DFT (PBE) predicts that a (100)-oriented TiHfGe2Si2 surface [No. 5] (thickness t = 6.6 Å) has an average nearest-neighbor distance ⟨dNN⟩ of 2.623 Å, a slab thickness d between the centres of the outermost atoms of 4.625 Å and a smallest interatomic separation of 2.525 Å. DFT (PBE) predicts that the (100) surface of ScNbSi2 [Pmn21] (7.4 Å film) has a surface energy of 1.78 J/m^2.